Computed values

reaction Mo((CH3)3CN)2(N(CH3)2)2* → Mo((CH3)3CN)(N(CH3)2)2* + (CH3)3CN* on Mo(110) precovered with 3.4 N(CH3)2 per nm², 1.75 nm² cell; optB88-vdW//rev-vdW-DF2 (remark: the same calculation in rev-vdW-DF2 missed its lab check on clean surfaces' barriers; it binds differently on the clean surface); ΔETS relative to the clean surface (gas-phase reference for both) 4.65 eV
reaction Ru(PF3)* → Ru* + PF3* on Ru(0001) precovered with 5.9 CO per nm², 1.02 nm² cell; optB88-vdW//rev-vdW-DF2 (remark: the same calculation in rev-vdW-DF2 missed its lab check on clean surfaces' barriers; the clean surface's value is doubtful); ΔETS relative to the clean surface (gas-phase reference for both) 0.29 eV
reaction Al(CH3)3F* → Al(CH3)3* + F* on Al-terminated RuAl(100) precovered with 16.7 F per nm², 1.07 nm² cell; RPBE//rev-vdW-DF2 (remark: the barrier may be far too high, as the path may not begin at the reactant's lowest pose; the saddle has no imaginary mode on a rigid slab; the surface itself rearranges; the layer rearranges into a higher form than its reference, and a lower one may exist; the search may have missed a lower arrangement of the layer; it binds differently on the clean surface); ΔETS relative to the clean surface (gas-phase reference for both) 3.02 eV
reaction Rh(cod)(Cp)* → Rh(cyclo[CCHCHCHCH])(cod)* + H* on Rh(111) precovered with 5.7 NH per nm², 1.57 nm² cell, cod: 1,5-cyclooctadiene; optB88-vdW//rev-vdW-DF2 (remark: the same calculation in rev-vdW-DF2 missed its lab check on clean surfaces' barriers; it binds differently on the clean surface); ΔETS relative to the clean surface (gas-phase reference for both) 0.77 eV
reaction Ir(acac)3* → Ir(CH3C(O)CC(CH3)O)(acac)2* + H* on Ir(111) precovered with 1.2 acac per nm², 1.61 nm² cell, acac: acetylacetonate; RPBE//rev-vdW-DF2; ΔETS relative to the clean surface (gas-phase reference for both) 1.16 eV
dissociation of adsorbed MoBr into adsorbed Mo and Br on the Si-terminated (112) surface of tetragonal MoSi2 at an initial oxygen coverage of 12.1 atoms/nm², 1.24 nm² cell; optB88-vdW//rev-vdW-DF2 (remark: the same calculation in rev-vdW-DF2 missed its lab check on clean surfaces' barriers; the layer has a lower arrangement that the search missed; the surface itself rearranges; the layer rearranges into a higher form than its reference, and a lower one may exist; may include a further rebuilding of the surface); ΔETS relative to the clean surface (gas-phase reference for both) 1.08 eV
reaction H2* → 2 H* on Si-terminated CoSi2(111) precovered with 8.1 Cl per nm², 1.12 nm² cell; r2SCAN+rVV10//rev-vdW-DF2 (remark: the same calculation in rev-vdW-DF2 missed its lab check on clean surfaces' barriers; the surface itself rearranges; the clean surface was searched harder than the layer; DFT didn't follow the whole path; the clean surface's value is doubtful); ΔETS relative to the clean surface (gas-phase reference for both) 0.66 eV
reaction OH* → H* + O* on Co/Si-terminated CoSi(100) precovered with 15.4 Si per nm², 1.17 nm² cell; optB88-vdW//rev-vdW-DF2 (remark: the same calculation in rev-vdW-DF2 missed its lab check on clean surfaces' barriers; the barrier may be too high, as the path starts above the reactants' lowest state; the surface itself rearranges); ΔETS relative to the clean surface (gas-phase reference for both) -0.42 eV
reaction SiH3N(CH3)2* → N(CH3)2* + SiH3* on Si-terminated IrSi(011) (axes b < a < c) precovered with 3.8 PF3 per nm², 1.57 nm² cell; r2SCAN+rVV10//rev-vdW-DF2 (remark: the same calculation in rev-vdW-DF2 missed its lab check on clean surfaces' barriers; only an estimate, as no saddle converged; the clean surface's value is doubtful; it binds differently on the clean surface); ΔETS relative to the clean surface (gas-phase reference for both) 2.29 eV
the reaction Ir(EtCp)(cod)* → Ir(cyclo[CH2CH2CHCHCH2CHCHCH])(EtCp)* + H* on Al/Ir-terminated IrAl(110) precovered with 4.5 Al per nm², 1.79 nm² cell, cod: 1,5-cyclooctadiene; rev-vdW-DF2 (remark: this method missed its lab check on clean surfaces' barriers; it binds differently on the clean surface); ΔETS relative to the clean surface (gas-phase reference for both) -1.43 eV
splitting of surface-bound SiClF into adsorbed SiCl and one fluorine adatom on the silicon-terminated (111) face of C54-structure TiSi2 precovered with 17.6 extra silicon atoms per square nanometer, 1.36 nm² cell; rev-vdW-DF2 (remark: this method missed its lab check on clean surfaces' barriers; the layer has a lower arrangement that the search missed; the surface itself rearranges; the layer rearranges into a lower form than its reference; the search may have missed a lower arrangement of the layer); ΔETS relative to the clean surface (gas-phase reference for both) -0.72 eV